Computed values

Ba1 Bi1 O6 Sb1 (P-31c) | r²SCAN | hole effective mass mh* in the (001) plane: 8.2 m_e | hole effective mass along the c axis: 4.1 m_e
Bi2 La1 Mg1 (P4/mmm) | r2SCAN+rVV10 | reflectance dip wavelength: 560 nm | reflectance at the dip minimum: 46 %
Hf1 O3 Zn1 (R-3c) | r²SCAN | bandgap pressure coefficient αP: 22.7 meV/GPa | calculated band-gap deformation potential dE_g/d ln V: -4.48 eV | calculated hydrostatic deformation potential of the lowest direct gap (dE/d ln V): -4.25 eV | B: 197 GPa
LaMg8Pd4 (I4/mmm) | r²SCAN | G-modulus: 26.6 GPa | Young's modulus (Y): 71.1 GPa | Poisson ratio: 0.33 | density ρ: 4.99 g/cm3 | B: 71.4 GPa | universal anisotropy index A^U: 1.9
Cl6 Co1 Tl3 (Cmc2_1) | r2SCAN+U+rVV10 | on-site magnetic moment m_Co: 2.60 μ_B
C3 Ta1 Zr2 (Pnma) | r²SCAN | Vzz(Ta): 8.09 ×10²¹ V/m² | tantalum electric field gradient (EFG) asymmetry parameter: 0.74 | Ta NQCC (absolute value): 620 MHz | max. NQR freq. (Ta): 125 MHz
Fe4 Ga8 Y1 (I4/mmm) | r²SCAN | average QTAIM charge of Y: 1.63 e | average QTAIM charge of Fe: -0.12 e | average QTAIM charge of Ga: -0.15 e
H4 Na3 Pt1 (Cmcm) | r²SCAN | average atomic basin volume of sodium from Bader analysis: 10.6 Å3 | average atomic basin volume of platinum from Bader analysis: 34.2 Å3 | average atomic basin volume of hydrogen from Bader analysis: 11.8 Å3
Sr2InVO6 (Fm-3m) | r²SCAN | number of 5s electrons per indium atom in filled states: 0.5 | In 5s-band center vs. VBM (occupied states): -5.82 eV | number of 5p electrons per indium atom in filled states: 0.7 | In 5p-band center vs. VBM (occupied states): -3.63 eV | number of 3d electrons per vanadium atom in filled states: 2.8 | V 3d-band center vs. VBM (occupied states): -3.77 eV
Na2BiAuCl6 (P1) | r2SCAN + SOC | valence-band spin splitting Δv: 33 meV | SOC-induced conduction-band spin splitting: 62 meV
Ga2 Ir2 Pd1 Zn1 Zr3 (Amm2) | r²SCAN | reflectivity at 450 nm: 54 % | reflectivity at 550 nm: 53 % | reflectivity at 633 nm: 51 % | reflectivity at 650 nm: 51 %
N2 Pa1 Te1 Y1 (I4mm) | r²SCAN | number of 4d electrons per yttrium atom in filled states: 1.5 | Y 4d-band center vs. VBM (occupied states): -2.81 eV | number of 6d electrons per protactinium atom in filled states: 2.2 | Pa 6d-band center vs. VBM (occupied states): -3.62 eV | number of 5f electrons per protactinium atom in filled states: 1.6 | Pa 5f-band center vs. VBM (occupied states): -1.97 eV
Ag6 Al4 Y1 (P-6m2) | r²SCAN | real permittivity ε′ at 633 nm: -6.5 | imaginary part of the dielectric constant at a wavelength of 633 nm: 18
Ba1 Cu2 Ge1 S4 (I222) | r²SCAN | bandgap pressure coefficient αP: -95.3 meV/GPa | calculated band-gap deformation potential dE_g/d ln V: 3.13 eV | calculated hydrostatic deformation potential of the lowest direct gap (dE/d ln V): 3.13 eV | B: 32.9 GPa
Al1 Au1 Sn1 (P4/nmm) | r²SCAN | calculated band gap: 0.00 eV
C10H11Cl2NO2 (Pc) | r2SCAN+rVV10 | nearest-neighbour C–H distance: 1.08 Å | nearest-neighbour O–N distance: 1.22 Å | shortest C–C distance: 1.39 Å | nearest-neighbour C–Cl distance: 1.82 Å